Calculated properties

amorphous InGaZnO4, reaction Zn-O + H2S → Zn-SH + H-O of one molecule with one Zn-O bond, at one 1.97 Å bond picked for a low transition state and for a low product, with the attacked Zn bonded to 4 O, and the leaving O to 2 Zn and 2 In at angles of 84°, 113° and 166° to the bond by transition-state theory on r²SCAN+rVV10 (remark: not checked against measurements; a learned potential made the glass; other bonds change too; the search is unsure in glasses with a metal; the attacked bond doesn't fully break; no tunnelling or back reaction) → lg r at 400 °C (reaction frequency r per bond in s⁻¹, gas uptake equilibrated at 1 bar) -4.8, lg r at 900 °C (reaction frequency r per bond in s⁻¹, gas uptake equilibrated at 1 bar) -0.8
glassy GeSe$_2$, reaction Se-Se + CH3OH → Se-OCH3 + H-Se of one molecule with one Se-Se bond, typical homopolar bond of 2.34 Å, target Se with 1 Se and 1 Ge neighbours, departing Se with 1 Se and 1 Ge neighbours, making 98° with the bond by transition-state theory on r²SCAN+rVV10 (remark: not checked against measurements; a learned potential made the glass; other bonds change too; may be several orders of magnitude too high; counted from a lower form of the glass; no tunnelling or back reaction) → lg r at 25 °C (reaction frequency r per bond in s⁻¹, gas uptake equilibrated at 1 bar) -24.9
glassy La$_2$Si$_2$O$_7$, reaction La-O + NH3 → La-NH2 + H-O of one molecule with one La-O bond, one representative site: d(La–O) = 2.68 Å, attacked La neighbors 7 O, leaving O neighbors 1 Si + 3 La, ∠La–O–X = 88°, 102°, 105° from this bond by transition-state theory on r²SCAN+rVV10 (remark: not checked against measurements; a learned potential made the glass; other bonds change too; may be several orders of magnitude too high; the search is unsure in glasses with a metal; rough, as the saddle's unstable mode wasn't resolved; includes a lasting rearrangement of the glass; a higher saddle may lie on the way; no tunnelling or back reaction) → lg r at 25 °C (reaction frequency r per bond in s⁻¹, gas uptake equilibrated at 1 bar) -25.6